Simulation summary

PBEsol+DMFT predicts that monoclinic CoTeBr (C2/m, #12) has a maximum dynamically screened moment of a d shell in the paramagnetic state of 0.018 μ_B and a largest unscreened (instantaneous) d-shell local moment of 1.355 μ_B.